Computed values

Q: What does rSCAN give for a neutral germanium-site vacancy (next to 1 Ge and 3 Si) in Ge<sub>2</sub>Si<sub>5</sub> (space group C2/m) (42-atom cell, Si-rich) (remark: doubtful: it includes the strain energy of another functional's geometry)?
A: The formation enthalpy is 3.68 eV.

Task: estimate the SevenNet-l3i5 (machine-learned potential) result for a neutral nitrogen-site vacancy (site 2 of 6) in ordered Zr<sub>0.5</sub>Ti<sub>0.5</sub>N (space group Amm2) (24-atom cell, from the pure elements).
Answer: formation enthalpy 2.92 eV

Q: What does rSCAN give for a neutral tellurium-site vacancy in Li<sub>2</sub>Cu<sub>2</sub>SeTe (space group P4mm) (24-atom cell, from the pure elements)?
A: The formation enthalpy is 2.26 eV.

Task: estimate the PBE result for a neutral nitrogen-site vacancy in GdInN<sub>2</sub> (space group R-3m) (28-atom cell, from the pure elements).
Answer: formation enthalpy 2.30 eV

Q: What does r2SCAN+rVV10 give for a neutral zinc-site vacancy in ZnFe<sub>2</sub>HfO<sub>6</sub> (space group R3) (40-atom cell, from the pure elements) (remark: doubtful: it includes the strain energy of another functional's geometry)?
A: The formation enthalpy is 4.44 eV.

Q: What does PBEsol give for a neutral F interstitial in SnSiGe2 (space group R3m) (32-atom cell, from the pure elements)?
A: The formation enthalpy is -2.10 eV.

Q: What does LDA give for a neutral In-on-Ga antisite (next to 1 As and 3 P) in In2Ga2P3As (space group R3m) (32-atom cell, from the pure elements) (remark: doubtful: it includes the strain energy of another functional's geometry)?
A: The formation enthalpy is 0.05 eV.

Q: What does PBE+D3(BJ) give for the neutral copper interstitial in GaS (space group R-3m) (28-atom cell, S-rich)?
A: The formation enthalpy is 2.08 eV.

Q: What does SevenNet-l3i5 (machine-learned potential) give for a neutral N vacancy (next to 1 Al and 3 Ga) in GaAl2N3 (space group P3m1) (24-atom cell, from the pure elements)?
A: The formation enthalpy is 4.43 eV.

Q: What does r2SCAN+D3(BJ)-ATM give for a neutral Zr vacancy (site 4 of 4) in HfZr7N8 (space group C2/m) (32-atom cell, from the pure elements) (remark: doubtful: it includes the strain energy of another functional's geometry)?
A: The formation enthalpy is 2.52 eV.

Task: estimate the PBE result for the neutral hydrogen interstitial in MnGa<sub>2</sub>Se<sub>4</sub> (space group I-42m) (28-atom cell, from the pure elements).
Answer: formation enthalpy 0.68 eV

Q: What does PBE give for a neutral palladium-on-sulfur antisite defect (site 1 of 6) in a sheet of PdTaNbS<sub>6</sub> (27-atom cell, from the pure elements)?
A: The formation enthalpy is 1.93 eV.